First-principles data

We ran r2SCAN meta-GGA on the Σ33 (441)[1-10] symmetric tilt grain boundary in fcc Al and found that its radius of the largest interstitial hole, to the nearest nucleus is 2.20 Å.
We ran r2SCAN meta-GGA on the Σ11 (554)/(-1-18)[1-10] asymmetric tilt grain boundary in bcc Nb and found that its radius of the largest interstitial hole, to the nearest nucleus is 2.12 Å.
When the Si-rich antiphase boundary on (0 0 1) with displacement vector 1/3[0 0 1] in C11b MoSi2 is calculated with r2SCAN meta-GGA, the radius of the largest interstitial hole, to the nearest nucleus is 1.76 Å.
When the Σ11 (113)[1-10] symmetric tilt grain boundary in CsCl-type IrAl is calculated with r2SCAN meta-GGA, the radius of the largest interstitial hole, to the nearest nucleus is 2.13 Å.
We ran r2SCAN meta-GGA on the (111)[1-10] symmetric tilt grain boundary in β-Sn (remark: r2SCAN puts another bulk phase lower) and found that its radius of the largest interstitial hole, to the nearest nucleus is 2.65 Å.
We ran r2SCAN meta-GGA on Os (hcp) bicrystal with a (10-15) symmetric tilt boundary, rotation axis [1-210] and found that its radius of the largest interstitial hole, to the nearest nucleus is 2.14 Å.
We ran r2SCAN meta-GGA on the (31-44) twin boundary in hafnium with the hexagonal close-packed structure (remark: may depend on the cell's size) and found that its radius of the largest interstitial hole, to the nearest nucleus is 2.25 Å.
When the Pt-rich antiphase boundary on (1 1 1) with displacement vector 1/2[1 0 0] in fluorite PtAl2 is calculated with r2SCAN meta-GGA, the radius of the largest interstitial hole, to the nearest nucleus is 2.56 Å.
When the (21-34) twin boundary in ruthenium with the hexagonal close-packed structure is calculated with r2SCAN meta-GGA, the radius of the largest interstitial hole, to the nearest nucleus is 2.12 Å.
When the asymmetric 49.1° tilt grain boundary about [111], (0 1 -1)/(-4 5 -1) in fcc Cu is calculated with r2SCAN meta-GGA, the radius of the largest interstitial hole, to the nearest nucleus is 1.93 Å.
When the (42-63) twin boundary in WC-type MoP is calculated with r2SCAN meta-GGA, the radius of the largest interstitial hole, to the nearest nucleus is 2.30 Å.
When Sigma-5 (210)[001] symmetric tilt grain boundary in face-centred cubic Ag is calculated with r2SCAN meta-GGA, the radius of the largest interstitial hole, to the nearest nucleus is 2.20 Å.
We ran r2SCAN meta-GGA on the Σ13 (320)[001] symmetric tilt grain boundary in diamond-cubic Ge and found that its radius of the largest interstitial hole, to the nearest nucleus is 2.64 Å.
When the Σ41 (540)[001] symmetric tilt grain boundary in bcc Mo is calculated with r2SCAN meta-GGA, the radius of the largest interstitial hole, to the nearest nucleus is 2.02 Å.
When the Σ7 (321)[-111] symmetric tilt grain boundary in bcc Ta is calculated with r2SCAN meta-GGA, the radius of the largest interstitial hole, to the nearest nucleus is 2.05 Å.
We ran r2SCAN meta-GGA on the Σ5 (001) twist grain boundary in CsCl-type RhAl and found that its radius of the largest interstitial hole, to the nearest nucleus is 2.08 Å.
We ran r2SCAN meta-GGA on the (112) twin interface in NiSi (MnP type) and found that its radius of the largest interstitial hole, to the nearest nucleus is 2.06 Å.
We ran r2SCAN meta-GGA on the Σ19 (532)[-111] STGB in fcc Rh and found that its radius of the largest interstitial hole, to the nearest nucleus is 2.19 Å.
When Σ3 [1-10](111) symmetric tilt grain boundary in fcc Ir is calculated with r2SCAN meta-GGA, the radius of the largest interstitial hole, to the nearest nucleus is 1.93 Å.
We ran r2SCAN meta-GGA on the Σ3 (11-1)/(-1-15)[1-10] asymmetric tilt GB in B1-HfN and found that its radius of the largest interstitial hole, to the nearest nucleus is 2.15 Å.
When the Σ17 (530)[001] STGB in CsCl-type NiAl is calculated with r2SCAN meta-GGA, the radius of the largest interstitial hole, to the nearest nucleus is 2.10 Å.
We ran r2SCAN meta-GGA on the (312) twin boundary in θ-CuAl2 and found that its radius of the largest interstitial hole, to the nearest nucleus is 1.99 Å.
When the (41-52) twin interface in WC with the WC-type structure is calculated with r2SCAN meta-GGA, the radius of the largest interstitial hole, to the nearest nucleus is 2.09 Å.
When Zr (hcp) bicrystal with a (11-24) symmetric tilt boundary, rotation axis [1-100] is calculated with r2SCAN meta-GGA (remark: r2SCAN puts another bulk phase lower; a lower structure may exist; may depend on the cell's size; the boundary is a wide layer), the radius of the largest interstitial hole, to the nearest nucleus is 2.27 Å.